Computed values

zinc blende indium phosphide, F at the P position, 1×10²⁰ cm⁻³ defects in the +2 charge state, F displaced from the lattice site on relaxation, without phonon–carrier scattering by HSE06 (partly with r²SCAN force constants) + T-matrix and Boltzmann transport (remark: the same calculation in r2SCAN missed its lab check on dopants that give free carriers; the defect's scattering is probably a little low; rough, as a distortion around the defect is nearly unstable) -> mean phonon scattering rate at 0.5 THz due solely to defect-induced IFC changes 0.45 ns⁻¹, mean phonon scattering rate at 1 THz due solely to defect-induced IFC changes 23 ns⁻¹, mean phonon scattering rate at 1.5 THz due solely to defect-induced IFC changes 98 ns⁻¹, mean phonon scattering rate at 2 THz due solely to defect-induced IFC changes 65 ns⁻¹, mean phonon scattering rate at 3 THz due solely to defect-induced IFC changes 73 ns⁻¹
gas-phase electron-impact dissociative ionization e + BH(OH)2 → BH(OH)⁺ + OH + 2e by r²SCAN-D4//ωB97X-D3(BJ) (remark: not checked against measurements) -> thermochemical threshold at 0 K 13.28 eV
adsorbed ClF on hydroxylated alpha-Al2O3(0001), 15.3 bridging OH/nm², molecularly adsorbed at 0.73 per nm² by r²SCAN+rVV10 -> E_def(surface) 0.14 eV, molecular deformation energy on adsorption 0.12 eV, interaction energy of the deformed adsorbate and surface -1.23 eV, non-local dispersion part of the adsorption energy -0.14 eV, adsorption-induced change in zero-point energy 0.03 eV, harmonic wavenumber of the highest-frequency adsorbate mode 594 cm⁻¹
amorphous oxide with a metal composition of In:Ga:Zn = 2:1:1, O atom (neighbours In at 2.05 Å (which has 4 O), Zn at 2.10 Å (5 O), In at 2.24 Å (6 O), In at 2.29 Å (6 O)), sample 3, generated by quenching, no defect introduced, smeared by 1 eV, energy axis anchored to the peak position measured for ZnO by r²SCAN with half a core hole (remark: such values missed their lab check; a learned potential made the glass) -> O K-edge absorption onset at a cross section of 0.25 Mb 531.26 eV, centre of gravity of the oxygen K-edge X-ray absorption spectrum over 528–548 eV 538.28 eV, E_peak (O K-edge XAS, peak 1 of 3) 533.0 eV, O K-edge XAS peak position (peak 2 of 3) 537.7 eV, energy of the 3rd of 3 absorption maxima at the oxygen K edge 539.3 eV
Al0.75Sc0.25N (wurtzite), La content 16.7% of cation sites, (0001)-oriented film at -1% biaxial strain, single Al28Sc12La8N48 special quasirandom structure by DFT-LDA (remark: not checked against measurements) -> ε⊥^S (static, E ⊥ c) 13.41, κ33 (static, fixed strain) 16.28
Mo(110) (clean surface), ordered monolayer of the carboxylic acid C13H23F3O2 (R-COOH → RCOO* + ½ H2, R = 12,12,12-trifluorododecyl), surface density 4.77 molecules per nm², 1 in each cell by rev-vdW-DF2 (remark: a carboxylate has bent over, and binds through its carbon too) -> no. of gauche bonds in tails 0 per cell, average number of bonds to the surface 6 per molecule, average adsorbate–substrate bond length d(O–Mo) 2.17 angstrom, average adsorbate–substrate bond length d(C–Mo) 2.45 angstrom
RuAl in Pm-3m, free-standing 1.33 nm diameter [111] nanowire, 54 atoms per repeat, as Al27Ru27, 300 K, current along the wire, by projection on atomic spheres by r2SCAN meta-GGA (remark: magnetic here, unlike the bulk, perhaps spuriously; functionals differ widely on its moments; the k-mesh may miscount a channel) -> G_undercoordinated/G_total (ballistic) 64.0 %
wurtzite zinc oxide, P at the Zn position, q = +3 by PBEsol (partly with r²SCAN force constants) + T-matrix (remark: not checked against measurements; the defect's scattering is probably a little low; a weak resonance can come from the cell's size) -> ν_res for phonon scattering 2.0 THz